First-principles data

formula  space group  case  theory  remark  result
H/Si(110) at a coverage of one H on every top-layer Si atom  -  etch step (*Si)(*SiH)2SiF + H2O2(g) → (*SiH)2SiF(OH) + *Si(OH) (H2O2 breaking the Si-Si back bond), supercell cross-section 1.25 nm²  HSE06-D3(BJ)//r²SCAN+rVV10  its k-points omit Γ, so the gap may be too wide  calculated HOMO–LUMO gap of the thin slab before the step, including surface states 2.51 eV; highest occupied orbital energy of the initial slab on the absolute vacuum scale -5.70 eV; lowest unoccupied orbital energy of the initial slab on the absolute vacuum scale -3.18 eV; calculated thin-slab band gap including surface states after the reaction step and removal of any gaseous product 2.54 eV; vacuum-aligned highest occupied level of the product slab, free of gaseous products -5.50 eV; E_LUMO − E_vac of the slab (after the step, any gaseous product desorbed) -2.96 eV
dissociation of adsorbed MoO2Cl2 into adsorbed MoO2Cl and Cl on Si-precovered Mo(321) (5.4 Si atoms per nm²)  -  cell cross-section 1.11 nm^2  harmonic transition-state theory on optB88-vdW//rev-vdW-DF2  the same calculation in rev-vdW-DF2 missed its lab check on clean surfaces' barriers; the barrier may be too high, as the path starts above the reactants' lowest state; may be too fast, as any rise to the separated fragments isn't counted  common logarithm of the reaction probability per molecule striking the surface from the gas at 300 °C 0.0
InGaZnO4 (space group R3m) doped with 1.4×10²¹ cm⁻³ Lu on 11.1% of the Ga sites  -  ordered uncharged dopants in a crystal with separate gallium and zinc layers, r2SCAN-optimized lattice of the undoped material, spin-orbit effects ignored  HSE06 on r²SCAN geometries  this method missed its lab check  calculated doping-induced band gap change between the host-like band edges 0.100 eV
W  Im-3m  C adatom on the (110) surface, unreconstructed vicinal (5 4 -1) surface, steps along [1-11], terrace width 11.6 Å, one C atom per 8.2 Å of step length  r²SCAN+rVV10 on rescaled PBEsol geometries  this method missed its lab check  step binding energy (most stable step site vs. most stable terrace site, positive if the step is favored) -0.23 eV; change in step energy per unit length on moving C from the terrace to the step 28 meV/Å; log₁₀(θ_step/θ_terrace) for the most favorable step and terrace sites in the dilute Boltzmann limit at 25 °C -3.9; log₁₀(θ_step/θ_terrace) for the most favorable step and terrace sites in the dilute Boltzmann limit at 200 °C -2.4; log₁₀(θ_step/θ_terrace) for the most favorable step and terrace sites in the dilute Boltzmann limit at 400 °C -1.7
reaction TaH2(NH2)Cp2* → TaH(NH2)Cp2* + H* on N-terminated ε-TaN(10-11)  -  -  harmonic transition-state theory on rev-vdW-DF2  this method missed its lab check on barriers; an H atom lies under the surface at this top, so a lower path may exist  200 °C forward rate constant, log10(k/s⁻¹) 4.9; 300 °C forward rate constant, log10(k/s⁻¹) 6.3; 400 °C forward rate constant, log10(k/s⁻¹) 7.3
complex of one oxygen vacancy and 2 hydrogen atoms near the interface of HfO2 on Ge(001)  -  a-HfO2, 0.4 Å from interface 1 = upper Ge(001) surface in contact with HfO2  DFT (r2SCAN)  one site in one model; one charge is only metastable; the passivant doesn't stay bonded at the defect; includes a wider rearrangement of the stack; the same calculation in HSE06 missed its lab check  E_t − E_v (+2/+1), Ge 0.65 eV
Ti dissolved interstitially in amorphous silicon nitride SiN:H with 20% H  -  charge state q = 0, lowest-energy site per supercell, averaged over supercells  DFT (r2SCAN)  this method missed its lab check; the glass is a bond-switching model  nearest-neighbor distance of Ti 1.90 Å
the gas-phase ion-pair formation e⁻ + Mg(NEt2)(OH) → Mg(NEt2)⁺ (rearranged) + OH⁻ + e⁻  -  -  CCSD(T)//ωB97X-D3(BJ)  not checked against measurements  thermodynamic threshold energy at 0 K 9.57 eV